Calculated properties

| compound | symmetry | case | method | remark | result | measured |
|---|---|---|---|---|---|---|
| Nd₃Dy(101̄0) slab | P6₃/mmc | - | r2SCAN+rVV10 | - | E_vac − EF 3.20 eV | - |
| NaLi₂AsO₄ | Pmn2₁ | - | derived from HSE06, and from the study of self-trapping (r2SCAN, with the carrier's self-interaction removed), with any spin-orbit correction | - | calculated bandgap with any SOC correction, minus the depth of the hole polaron level 3.76 eV | - |
| Lu₃Pd₄(43̄1̄1) slab | R3̄ | - | r2SCAN+rVV10 | - | E_vac − EF 3.70 eV | - |
| ordered Cd₀.₂₅Zn₀.₇₅S | P4̄3m | - | r2SCAN | - | theoretical density 4.33 g cm⁻³; energy relative to competing phases 18 meV per atom; cohesion energy 3.08 eV atom⁻¹ | - |
| ordered GaTe₀.₅S₂.₅ | P1 | - | r2SCAN+rVV10, without spin-orbit coupling, averaged at 300 K, over all directions | - | direction-averaged hole mass 1.92 mₑ | - |
| Ti3C2 | P-3m1 | no spin | r2SCAN | - | cell volume per atom 12.1 Å³ per atom | - |
| Tm2PbTe | R-3m | - | r2SCAN+rVV10 | 4f moments left out | net magnetization 0.00 μB per atom | - |
| AgHgSbSe2 | P21/m | - | HSE06 | - | calculated Eg^dir 0.74 eV; calculated Eg^SOC 0.34 eV | - |
| La₂IrO₆ | P2₁2₁2₁ | - | r2SCAN | - | bulk elastic modulus 115 GPa | - |
| Zn2BeO3 | Cc | - | r2SCAN | - | bulk elastic modulus 169 GPa | - |
| CoAl₃ | P6₃/mmc | - | r2SCAN | - | formation energy per atom -0.37 eV atom⁻¹ | CoAl3 (phase not stated): formation enthalpy -0.395 eV/atom (298 K) |
| theta-CuGa2 | P4/mmm | - | r2SCAN with the RPA's correction | - | RPA-corrected average energy of a set of vacancies 0.77 eV | - |
| Zr₂NiGe₂(001) slab | C2/m | treated as non-magnetic | r2SCAN | - | surface energy per unit area 1.74 J/m2 | - |
| Ag2GaAlTe4 | I-4 | (110) surface | r2SCAN+rVV10 | perhaps lowered by a distortion | surface energy per unit area 0.59 J/m2 | - |
| LuGaO₃ | P6₃cm | start: r²SCAN | G0W0@r2SCAN | - | minimum over k of Ec(k) − Ev(k) in r2SCAN-based G0W0 5.21 eV; r2SCAN-based G0W0 direct–fundamental gap difference 0.00 eV | - |
| C₅H₉O₂N | P2₁/c | - | HSE06 | - | calculated Eg^dir 6.64 eV | - |